Calculated properties

| compound | symmetry | case | functional | remark | result |
|---|---|---|---|---|---|
| CuCo₇Ta₃Ti | No. 156 | Ir substitutional on Co (Ir_Co) (next to 6 Co), 1 out of 21 | DFT-r2SCAN | doubtful | electronic density of states near the Fermi level (within about 0.4 eV) 1.022 states/eV per atom; spin polarization near the Fermi level -6.49 %; net spin magnetisation per cell 30.21 μB; highest spin magnetic moment among all atomic sites 1.666 μB |
| Pd₁₂TaY₃ | No. 123 | neutral antisite Y on the Pd sublattice (Y_Pd) (site 4 of 5), 32 atoms per supercell, pure elements as reference | DFT-PBEsol | - | defect formation energy 1.37 eV |
| Ca₂SrO₃ | No. 164 | Se substitutional on O (Se_O) (next to 3 Ca and 3 Sr), 1 out of 12 | DD-PBE0 | - | computed widest DOS gap near the Fermi level E_F 5.036 eV; computed E_LUMO − E_HOMO 5.036 eV |
| AlNiIrZr | No. 216 | Zn substitutional on Al (Zn_Al), 1 out of 8 | DFT-r2SCAN | - | length of lattice vector a 6.228 Å; mean dopant–neighbour distance over the 8 closest atoms 2.744 Å; relative variation of the volume per atom -0.123 % |